First-principles data

AuCrO2 (R-3m)
functional: DFT-r2SCAN
remark: not the ground state
volume per atom: 12 Å3/atom